Computed values

Q: What does DFT-PBEsol give for the (0 0 1) surface plane of TaRh2 (Pnma) (12.3 Å film)?
A: The surface energy γ is 2.5 J/m^2.

Q: What does hybrid DFT (HSE06) give for the (100) surface of Ba2CuO3 (Immm) (7.5 Å film)?
A: The work function φ is 2.0 eV.

Q: What does DFT (r2SCAN) give for Co on the Fe site (CoFe) in Fe2AlSi (P4/mmm) (1 in 16)?
A: The substitutional energy is -0.8 eV.

Q: What does DFT (LDA) give for N on the O site (NO) (site 1 of 2) in Nb4O5 (P42/nmc) (10% N)?
A: The density of states within about 0.4 eV of the Fermi energy is 0.351 states/eV per atom.

Q: What does hybrid DFT (HSE06) give for AgCu2GaS4 (Pmn21) (remark: doubtful: it includes the strain energy of another functional's geometry)?
A: The ΔEf is -0.3 eV per atom.

Q: What does rVV10 give for a two-dimensional (2D) nanosheet of AsSBr (P21/m) (2 layers)?
A: The computed lowest direct band-gap energy E_dir is 1.536 eV.

Q: What does hybrid DFT (HSE06) give for Sc on the Ta site (ScTa) (site 1 of 3) in Ta6MoC7 (C2/m) (1 in 18) (remark: doubtful: the cell isn't fully relaxed)?
A: The density of states within about 0.4 eV of the Fermi energy is 0.265 states/eV per atom.

Task: estimate the DFT (LDA) result for Hf substituting for Ni in L12 Ni3Fe (Pm-3m) (1 in 24) (remark: doubtful).
Answer: total spin moment ms of the cell 34.13 μ_B

Q: What does hybrid DFT (HSE06) give for the (11-20) surface plane of Na2ZrTeO6 (R-3) (5.5 Å film)?
A: The computed lowest direct band-gap energy E_dir is 4.280 eV.

Task: estimate the DFT (r2SCAN) result for the (1 1 0) surface plane of K2LiGaAs2 (Cmce) (14.4 Å film).
Answer: IP 3.5 eV

Q: What does PBE0 give for FrLi3S2 (P-3m1)?
A: The strong-absorption onset (α = 10 μm⁻¹) is 4.963 eV, the reflectivity at 589 nm is 6.909 %, the real part of the complex refractive index at 589 nm is 1.713, the imaginary refractive index (589 nm) is 0.000, the real part of the complex refractive index at 193 nm is 1.858 and the imaginary refractive index (193 nm) is 1.328.

Q: What does optB88-vdW give for sodium at the scandium position in Sc6WO12 (R-3) (16.7% Na substitution)?
A: The total spin moment ms of the cell is 2 μ_B and the highest spin magnetic moment among all atomic sites is 0.658 μ_B.

Task: estimate the HISS result for the (11-20) surface plane of ZnAlAsS (R3m) (5.9 Å film).
Answer: conduction band minimum below the vacuum level 4.2 eV

Q: What does hybrid DFT (HSE06) give for the (11-20) surface plane of RbY2TlS4 (P-6m2) (4.0 Å film)?
A: The surface energy γ is 0.5 J/m^2.

Task: estimate the hybrid DFT (HSE06) result for CaZnAs (C2/m).
Answer: cell length a 10.06 Å, b 4.221 Å, lattice constant c 6.628 Å, D_calc 4.329 g cm⁻³, average nearest-neighbor distance ⟨dNN⟩ 2.701 Å and lattice angle β of the conventional cell 100.5 °

Task: estimate the SG4 result for Te substituting for Bi in RbGaBiH (P3m1) (25% Te).
Answer: computed HOMO-LUMO gap 0.000 eV